First-principles data

GW (G0W0@PBE) run on Ba2ZrTiO6 (space group Fm-3m), at 20 GPa finished: calculated minimum vertical band gap = 4.036 eV
PBE+D3(BJ) run on ordered GaSe₀.₅S₀.₅ (space group #156), -3% biaxial strain in the (0001) plane (remark: doubtful) finished: average electron effective mass = 0.61 m0